DFT results

Task: estimate the r²SCAN+rVV10 result for Hf(NEtMe)4 adsorbed on bare Ti(0001) (adsorbed as the whole molecule, 0.64 per square nanometre) (remark: the slab's magnetism is unchecked; the slab's magnetism is probably much exaggerated; at best metastable, as a reacted form is lower in r2SCAN+rVV10).
Answer: largest change in C-N bond length on adsorption 0.042 Å